| Crystal | Symmetry | System | Method | Result |
|---|---|---|---|---|
| manganese gallium iridium oxide MnGaIrO6 | C2/c, #15 | 193Ir Mössbauer effect | DFT (r2SCAN) | Ir isomer shift δ (vs. Ir metal) 0.50 mm/s |
| benitoite (BaTiSi3O9) | - | - | hybrid DFT (HSE06) | computed lowest direct bandgap 5.06 eV; computed band gap with SOC 5.04 eV |
| Li2SnTeO6 | Pnn2, #34 | 119Sn Mössbauer effect | DFT (r2SCAN) | chemical isomer shift of tin relative to SnO2 or CaSnO3 0.11 mm/s; quadrupole splitting (QS) at the Sn site 0.48 mm/s; main component Vzz of the EFG tensor at Sn -5.78 ×10²¹ V/m²; Sn quadrupolar asymmetry parameter ηQ 0.16 |
| barium palladium arsenide BaPd2As | I41/amd, #141 | - | r²SCAN+rVV10 | L* (CIELAB colour) 68; a* 2; colour coordinate b* 2; chroma in the CIE L*a*b* colour space 3 |
| Mg10ZnIn6 | P-31m | - | DFT (r2SCAN) | E_f -0.07 eV per atom |
| intermetallic Ba3Pt7Ag2 | R-3m, #166 | - | DFT (r2SCAN) | resistivity × MFP, worst axis 45.1 ×10⁻¹⁶ Ω m² |
| intermetallic In10GaSn4 | I4/m, #87 | - | DFT (r2SCAN) | L* (CIELAB colour) 85; a* 3; colour coordinate b* -8; chroma in the CIE L*a*b* colour space 8 |
| KBC3F5 | P21/c, #14 | - | DFT (r2SCAN) | VB1–VB2 splitting 0.00 eV |